Calculations on CaNb2O6 (C2/m, monoclinic) with HSE06 hybrid DFT yield a calculated minimum vertical band gap of 5.368 eV and a directional harmonic mean hole mass ⟨1/m_h*⟩⁻¹ of 1.372 m_e. With HSE03, we obtain for the (0 1 0) surface plane of SnZnO2 (Pm, monoclinic) (15.3 Å film) a calculated minimum vertical band gap of 1.967 eV.